Calculated properties

- H_i near SiO2/4H-SiC on the polar (0001) and (0001̄) faces (model 3), 2.3 Å into the 4H-SiC from interface 2, the C face, (000-1), of 4H-SiC against SiO2, bonded to 1 C at charge +1, bonded to 3 Si at charge -1: HSE (remark: one site in one model; a metastable level; its depth differs with its charge; this method missed its lab check; includes rebonding) vertical (-1 → 0) level relative to the valence band maximum of 4H-SiC 0.66 eV, Franck-Condon relaxation energy in charge state 0 after the vertical transition from -1 0.81 eV, ΔQ between the relaxed geometries of charge states 0 and -1 6.9 amu^½ Å
- carbon interstitial (C_i) in the vicinity of the Al2O3–4H-SiC(0001) interface, depth 1.1 Å in a-Al2O3 from interface 1 with the Si face (0001) of 4H-SiC, bonding 1Al+2O (charge +2) and 3Al+1O (charge -2): HSE (remark: one site in one model; includes a wider rearrangement of the stack; this method missed its lab check; includes rebonding) vertical (+1 → +2) level relative to the valence band maximum of 4H-SiC -0.20 eV, Franck-Condon relaxation energy in charge state +2 after the vertical transition from +1 1.55 eV, ΔQ between the relaxed geometries of charge states +2 and +1 9.7 amu^½ Å